Calculated properties

An O atom (bonded to 2 In and 1 Zn; 3.50 Å from the defect) at an O vacancy (charge +2; the missing O was bonded to 1 In, 1 Ga and 1 Zn; nearest metals Zn at 1.7 Å, In at 2.3 Å, Ga at 2.3 Å, Ga at 3.3 Å and Zn at 3.5 Å) in low-density a-InGaZnO4 model with ρ = 4.75 g·cm⁻³ was studied in r2SCAN (remark: not checked against measurements; a learned potential made the glass; without the cell's charged background, about 0.2 eV higher per unit of positive charge; with the core hole its sign may differ), where its O 1s BE shift (initial state only) vs. mean O BE of the defect-free film equals -0.07 eV and its O 1s binding energy shift in the initial-state approximation, relative to the same atom without the defect equals 0.21 eV.